Computed values

| compound | symmetry | case | method | remark | result |
|---|---|---|---|---|---|
| barium niobium oxide (Ba2Nb5O9) | P4/mmm | point defect N_O (site 4 of 4), 1 out of 18 | HISS | - | density of states within about 0.4 eV of the Fermi level 0.100 states/eV per atom |
| Pd-Sn compound Pd3Sn | I4/mmm | neutral point defect H_i, 32-atom supercell, Pd-rich conditions | OFR2 | doubtful: it includes the strain energy of another functional's geometry | formation energy 0.37 eV |
| α-PbO | P4/nmm | Nb substituting for Pb, 1 in 16 | r2SCAN+rVV10 | doubtful | substitution energy -0.61 eV |
| K6Pt3Ge2C16N18 | P1 | far pair | PBEsol | - | interaction energy of the pair (negative for attraction) -0.909 eV |